RPBE predicts that Pt6SiGe3 [C2/m] has a density of electronic states g(E) within roughly 0.4 eV on either side of the Fermi level of 0.366 states/eV per atom.